Simulation summary

| compound | theory | remark | reaction energy to form it from the gases CH₄, SiH₄ and H₂ [eV] |
|---|---|---|---|
| Si(CH3)3 adsorbed on Mo(110) | r2SCAN+rVV10//rev-vdW-DF2 | the same calculation in rev-vdW-DF2 missed its lab check | -0.64 |